DFT results

| crystal | symmetry | case | functional | remark | result |
|---|---|---|---|---|---|
| clean (0001) surface of ruthenium | - | band of the bend of CH bonded to two C and Ru (mixed with the C-C stretch of CH bonded to two C and Ru; the highest in wavenumber of 6 such; 2 modes per cell) at the reacting site before the step C5H5* → C5H4* + H* (earlier: Cp is adsorbed alone), 1.0 nm² cell | r2SCAN+rVV10 | such values missed their lab check in r2SCAN+rVV10 | harmonic wavenumber of the lowest mode in the band 1360 cm-1; harmonic wave number of the uppermost mode in the band 1379 cm-1 |
| HfZrO<sub>4</sub> | Pc | F–Y complex (F<sub>O</sub>–Y<sub>Zr</sub>), polar orthorhombic phase, Hf and Zr in alternate (001) planes, charge +1, spin 1/2, on the O site with 1 Hf and 2 Zr at a mean 2.11 Å, about C1 symmetry, nucleus: Zr with 7 O at 1.99 to 2.27 Å, 3.11 Å from the atom with the most spin | PBEsol on HSE06 geometries | a lower, rearranged state exists | quadrupolar coupling constant of ⁹¹Zr 24.9 MHz; Voronoi atomic spin population ρ -0.004 electrons |
| C substituting for O, with F added, near the a-HfO<sub>2</sub>/a-InGaZnO<sub>4</sub> interface | - | 0.9 Å into the amorphous InGaZnO4 from interface 1 | HISS | one site in one model; one charge is only metastable; the glass itself may hold the carrier; includes a wider rearrangement of the stack; the same calculation in HSE06 missed its lab check | (0/-1) charge transition level above the VBM of amorphous InGaZnO<sub>4</sub> 4.03 eV |
| a-InGaZnO (In:Ga:Zn = 2:3:1) | - | O atom (bonded to 1 In, 1 Ga and 2 Zn; 3.37 Å from the defect) at an O vacancy (charge +2; the missing O was bonded to 1 In, 1 Ga and 1 Zn; nearest metals Zn at 2.3 Å, In at 2.4 Å, Ga at 2.6 Å, In at 3.0 Å and In at 3.2 Å) | HSE06 on r2SCAN geometries | such values missed their lab check; a learned potential made the glass; includes a lasting rearrangement of the glass; the sign means little, as η is near 1 | C_Q(¹⁷O) -3.35 MHz |
| C | Fd-3m | Sn–vacancy pair (Sn<sub>C</sub>–Vac<sub>C</sub>), charge -1, spin 1/2, about C2h symmetry, nucleus: Sn with 6 C at 2.08 to 2.09 Å, part of the defect, 2.09 Å from the atom with the most spin | HSE06 | - | Voronoi atomic spin population ρ 0.001 electrons; atomic s spin population ρ<sub>s</sub> (PAW sphere) -0.019 electrons; local p-channel spin population (PAW-sphere projection) -0.044 electrons; integrated d spin density inside the atomic PAW sphere 0.120 electrons; f-orbital spin population in the atom's PAW sphere 0.005 electrons |
| the reaction SiH2I2* → SiHI2* + H* on Si-terminated PtSi(011) (axes b < a < c) precovered with 17.7 Pt per nm² | - | 1.58 nm² cell | harmonic transition-state theory on rev-vdW-DF2 | this method missed its lab check on clean surfaces' barriers; an adsorbed state may be short-lived; it may split as it lands; the saddle is mainly another motion than the bond's breaking | log10 k<sub>fwd</sub> (s⁻¹) at 200 °C 12.3; log10 k<sub>fwd</sub> (s⁻¹) at 300 °C 12.3; log10 k<sub>fwd</sub> (s⁻¹) at 400 °C 12.3 |
| amorphous In-Ga oxide (In:Ga = 1:5) | - | O atom (bonded to 1 In and 2 Ga at 1.82 to 2.14 Å) (the higher in coupling of 2 such), defect-free, quenched sample 6 | LAK on r2SCAN geometries | such values missed their lab check; a learned potential made the glass | C_Q(¹⁷O) 5.90 MHz |
| a-In-Zn-O (cation ratio In:Zn = 1:5) | - | Zn atom (with a share of the trapped electrons; neighbours O at 1.97, 2.04 and 2.10 Å; nearest metal Zn at 2.58 Å; 1.64 Å from the defect) at an O vacancy with one H 2.2 Å away (charge -1; as H on metal; the missing O was bonded to 4 Zn; the metals nearest to the vacant site are Zn at 1.6 Å, Zn at 1.6 Å, Zn at 1.9 Å, Zn at 2.3 Å and Zn at 3.4 Å) | HSE06 on r2SCAN geometries | such values missed their lab check; a learned potential made the glass; it may ionize in a larger cell; metals trap two of the electrons, and in HSE06 such forms are almost never as stable as charge +1 | ⁶⁷Zn C_Q -18.9 MHz; electric field gradient asymmetry parameter 0.43 |